Calculated properties

LAK on r2SCAN geometries run on heavily doped ZnSe (F-43m) with 3.12% substitution of Se by N ([N] = 6.9×10²⁰ cm⁻³), neutral dopants in a periodic supercell, undoped r2SCAN lattice parameters, without SOC (remark: the same calculation in HSE06 missed its lab check) finished: calculated change in the band gap (undoped host with as many holes in jellium) = 0.013 eV, rise of the absorption edge (undoped host with as many holes in jellium) = 0.282 eV, optical effective mass (undoped host with as many holes in jellium) = 0.721 m_e, unscreened plasma energy (undoped host with as many holes in jellium) = 1.15 eV
HSE06 on r2SCAN geometries run on InSb (F-43m) with Te on 3.12% of the Sb sites (4.5×10²⁰ cm⁻³), periodic array of neutral dopants, at the undoped r2SCAN+rVV10 lattice, no spin-orbit coupling (remark: this method missed its lab check) finished: calculated change in the band gap (undoped host with as many electrons in jellium) = -0.012 eV
TASK on r2SCAN geometries run on Cd-substituted InAlP2 (P-4m2, 6.25% of Al atoms replaced, dopant density 6.8×10²⁰ cm⁻³), non-SOC calculation, ordered alloy host at its undoped r2SCAN lattice constants, periodic neutral impurity array (remark: the same calculation in HSE06 missed its lab check; the band edge that is followed isn't the host's outermost in this method) finished: calculated change in the band gap (undoped host with as many holes in jellium) = 0.032 eV
LAK on r2SCAN geometries run on Zn2SnO4 (P4122):Sb_Zn 6.25%, 1.5×10²¹ cm⁻³, neutral dopant in a periodic supercell, site coordinated by 4 O, undoped r2SCAN lattice parameters, site symmetry 2, without SOC (remark: the same calculation in HSE06 missed its lab check) finished: calculated change in the band gap (undoped host with as many electrons in jellium) = -0.008 eV, rise of the absorption edge (undoped host with as many electrons in jellium) = 1.353 eV, optical effective mass (undoped host with as many electrons in jellium) = 0.465 m_e, unscreened plasma energy (undoped host with as many electrons in jellium) = 2.14 eV
TASK on r2SCAN+rVV10 geometries run on P-doped γ-InSe (space group R3m), 6.25% P on the Se sublattice, 1.1×10²¹ cm⁻³, bulk layered crystal, periodic neutral dopants, site beside 3 In (lower half of its layer, along z), undoped r2SCAN+rVV10 lattice, site symmetry 3m, no SOC (remark: the same calculation in HSE06 missed its lab check; another form is close in energy, and other methods may prefer it) finished: calculated change in the band gap (undoped host with as many holes in jellium) = 0.036 eV, rise of the absorption edge (undoped host with as many holes in jellium) = 0.928 eV, optical effective mass (undoped host with as many holes in jellium) = 0.699 m_e, unscreened plasma energy (undoped host with as many holes in jellium) = 1.45 eV
TASK on r2SCAN geometries run on MgZnO2, Pmc2₁ phase, with 6.25% of Zn replaced by Al (1.3 × 10^21 cm^-3), non-SOC calculation, ordered alloy host at its undoped r2SCAN lattice constants, periodic neutral impurity array (remark: the same calculation in HSE06 missed its lab check) finished: calculated change in the band gap (undoped host with as many electrons in jellium) = -0.095 eV, rise of the absorption edge (undoped host with as many electrons in jellium) = 0.948 eV, optical effective mass (undoped host with as many electrons in jellium) = 0.512 m_e, unscreened plasma energy (undoped host with as many electrons in jellium) = 1.89 eV
HSE06 on r2SCAN geometries run on heavily doped InSb (F-43m) with 3.12% substitution of In by Hg ([Hg] = 4.5×10²⁰ cm⁻³), periodically repeated neutral impurity, at the pure host's r2SCAN+rVV10 lattice constants, SOC not included (remark: this method missed its lab check) finished: calculated change in the band gap (undoped host with as many holes in jellium) = -0.012 eV, rise of the absorption edge (undoped host with as many holes in jellium) = 0.392 eV, optical effective mass (undoped host with as many holes in jellium) = 0.369 m_e, unscreened plasma energy (undoped host with as many holes in jellium) = 1.30 eV
HSE06 on r2SCAN geometries run on InAlP2(P-4m2):S_P 6.25%, 1.4×10²¹ cm⁻³, non-SOC calculation, ordered alloy host at its undoped r2SCAN lattice constants, periodic neutral impurity array (remark: this method missed its lab check) finished: calculated change in the band gap (undoped host with as many electrons in jellium) = -0.070 eV